We ran r2SCAN+U on Li2MnRh3O8 [R-3m] and found that its μ_0M_s is 0.16 T and its spin polarization P at the Fermi energy is 87 %.
We ran r2SCAN+rVV10 on HgIn2NpCl6 [R3] and found that its μ_0M_s is 0.10 T.